Simulation summary

Formula & Space group & Case & Theory & Nearest H–Cu separation [angstrom] & H offset from the nearest ideal Cu position [angstrom] \\
\hline
cubic Cu (copper) & No. 225 & H(i) center, lowest-energy site, H coordinated by 6 Cu & r²SCAN & 1.83 & 1.79 \\